Calculated properties

Formula, Symmetry, Case, lab value, Theory, Remark, Result
rhombohedral Pt3CuAl4, "R3, rhombohedral", -, -, PET-OMat-S (machine-learned potential), -, softest optical mode frequency at q = 0 (negative if unstable) 80.20 cm^-1
monoclinic MgCd2ZnS4, "Pm, monoclinic", -, -, r2SCAN+D4, -, softest optical mode frequency at q = 0 (negative if unstable) 41.62 cm^-1; mean high-frequency relative permittivity 4.935; isotropically averaged refractive index n(λ → ∞) 2.221
CdZnTe2, R3m, at 1 GPa, -, PBE, -, softest optical mode frequency at q = 0 (negative if unstable) 31.88 cm^-1
orthorhombic KLaTi2O6, "Amm2, orthorhombic", -, -, PBEsol, doubtful, softest optical mode frequency at q = 0 (negative if unstable) 22.10 cm^-1
SnSiO4, I41md, on the lattice of GeSiO4, -, PBEsol, -, softest optical mode frequency at q = 0 (negative if unstable) -109.8 cm^-1; mean high-frequency relative permittivity 3.640; isotropically averaged refractive index n(λ → ∞) 1.908; birefringence Δn (ne − no) 0.063
cubic perovskite SrNbO3, "Pm-3m, cubic", "-1.5% [110] uniaxial strain, lateral dimensions fixed", -, LDA, -, softest optical mode frequency at q = 0 (negative if unstable) 105.2 cm^-1
rhombohedral Bi2S3, "R-3m, rhombohedral", +0.75% (0001) biaxial strain, -, PET-MAD-S 1.6+D3(BJ) (machine-learned potential), -, softest optical mode frequency at q = 0 (negative if unstable) 40.51 cm^-1
Zn3S2Te, P3m1, -, -, PBE, -, softest optical mode frequency at q = 0 (negative if unstable) 45.53 cm^-1
anatase TiO2, -, -3% (001) biaxial strain, "unstrained TiO2 (anatase, I41/amd): electronic permittivity 6.25 (at 600 nm), refractive index 2.5 (visible light, approximate average value), size of the birefringence 0.073 (at 589 nm)", PBE, -, softest optical mode frequency at q = 0 (negative if unstable) 142.3 cm^-1; mean high-frequency relative permittivity 6.522; isotropically averaged refractive index n(λ → ∞) 2.554; birefringence Δn (ne − no) -0.134
hexagonal WMoS4, "P-6m2, hexagonal", +2% strain applied along the [11-20] axis, -, PET-OMAD-S+D3(BJ) (machine-learned potential), -, softest optical mode frequency at q = 0 (negative if unstable) 34.96 cm^-1
NaCl-type BaSe, -, +2.4% (001) biaxial strain, -, r2SCAN, -, softest optical mode frequency at q = 0 (negative if unstable) 87.29 cm^-1
PdPtSe2S2, -, "sheet, uniaxially strained by +1.5% along a shortest lattice vector", -, PBEsol, -, softest optical mode frequency at q = 0 (negative if unstable) 92.96 cm^-1
monoclinic In3GaSe4, "Cm, monoclinic", "+3.6% [010] uniaxial strain, lateral dimensions fixed", -, PET-OMat-S+D3(BJ) (machine-learned potential), -, softest optical mode frequency at q = 0 (negative if unstable) 38.48 cm^-1
orthorhombic B5N2P3, "Imm2, orthorhombic", -, -, PBE, -, softest optical mode frequency at q = 0 (negative if unstable) 247.3 cm^-1
orthorhombic Ta2W3Re, "Cmm2, orthorhombic", -, -, MACE-MPA-0 (machine-learned potential), -, softest optical mode frequency at q = 0 (negative if unstable) 56.40 cm^-1
B2 MgAg, Pm-3m, -0.75% biaxial strain in the (111) plane, -, SevenNet-0 (machine-learned potential), -, softest optical mode frequency at q = 0 (negative if unstable) 168.9 cm^-1
Cd2SeTe, P3m1, -1.5% biaxial strain in the (0001) plane, -, PBE+D3, -, softest optical mode frequency at q = 0 (negative if unstable) 25.11 cm^-1
Zn2Pb, Fd-3m, -, -, PET-OMat-S (machine-learned potential), -, softest optical mode frequency at q = 0 (negative if unstable) 41.39 cm^-1
trigonal In3Al2BN6, "P3m1, trigonal", -, -, PET-OMAD-S (machine-learned potential), -, softest optical mode frequency at q = 0 (negative if unstable) -156.9 cm^-1
rhombohedral CdZnSe2, "R-3m, rhombohedral", -, -, PET-MAD-S 1.6 (machine-learned potential), -, softest optical mode frequency at q = 0 (negative if unstable) -25.59 cm^-1
NbSiC2, P3m1, -, -, PET-OMat-S (machine-learned potential), -, softest optical mode frequency at q = 0 (negative if unstable) 43.83 cm^-1
rhombohedral CuAlTi2O6, "R3, rhombohedral", -1.2% (0001) biaxial strain, -, r2SCAN, -, softest optical mode frequency at q = 0 (negative if unstable) 93.67 cm^-1
trigonal K2PtC2, "P-3m1, trigonal", [11-20]–[1-100] shear strain: +3.6%, -, PBE, -, softest optical mode frequency at q = 0 (negative if unstable) 51.77 cm^-1
monoclinic Ge3Si3N8, "C2, monoclinic", +0.8% strain applied along the [001] axis, -, PBEsol, -, softest optical mode frequency at q = 0 (negative if unstable) 177.6 cm^-1; mean high-frequency relative permittivity 5.242
A15 Ti3Ir, -, -0.8% strain applied along the [111] axis, -, PET-MAD-S 1.6 (machine-learned potential), -, softest optical mode frequency at q = 0 (negative if unstable) 120.7 cm^-1
sinoite (Si2N2O), -, -2% (010) biaxial strain, -, r2SCAN, -, softest optical mode frequency at q = 0 (negative if unstable) 197.8 cm^-1
spinel CdCr2S4, Fd-3m, +1.5% biaxial strain in the (001) plane, -, PET-OMat-S (machine-learned potential), -, softest optical mode frequency at q = 0 (negative if unstable) 82.39 cm^-1
orthorhombic SnTiN2Cl2, "Pmm2, orthorhombic", -, -, SevenNet-0+D3(BJ) (machine-learned potential), -, softest optical mode frequency at q = 0 (negative if unstable) -159.6 cm^-1
cubic Mg3P2, "Pn-3m, cubic", -0.75% (111) biaxial strain, -, PBE, -, softest optical mode frequency at q = 0 (negative if unstable) -33.66 cm^-1
trigonal NiCo2Al2, "P3m1, trigonal", -, -, MACE-MPA-0 (machine-learned potential), -, softest optical mode frequency at q = 0 (negative if unstable) 124.6 cm^-1
rhombohedral Mg5SSe4, "R3m, rhombohedral", -, -, PET-OMat-S (machine-learned potential), -, softest optical mode frequency at q = 0 (negative if unstable) 35.24 cm^-1
S, P3221, -1.5% uniaxial strain along [1-100], -, PET-MAD-S 1.6+D3(BJ) (machine-learned potential), -, softest optical mode frequency at q = 0 (negative if unstable) 118.4 cm^-1